{"compound": "SrLaAgTe2S", "space_group": "Cmcm", "method": "r2SCAN + spin-orbit coupling", "undoped carriers of each sign (600 K) [per cm³]": 6.5e+14, "undoped carriers of each sign (900 K) [per cm³]": 5.8e+16}
{"compound": "gallium telluride", "space_group": "R3m", "system": "conduction electrons", "method": "HSE06 + spin-orbit coupling", "highest power factor over relaxation time (with a coefficient of at least 100 microvolt per K, 600 K) [×10¹⁰ W/(m K² s)]": 22, "highest power factor over relaxation time (with a coefficient of at least 100 microvolt per K, 900 K) [×10¹⁰ W/(m K² s)]": 48}
{"compound": "NaLaC2O6", "space_group": "Pmc21", "method": "r2SCAN", "largest Pockels coefficient [pm/V]": 3.65, "largest n3r [pm/V]": 17.8, "largest n3r over the permittivity along the field [pm/V]": 2.07}
{"compound": "Ti3GeN", "space_group": "Cmcm", "method": "r2SCAN", "highest phonon energy [meV]": 74}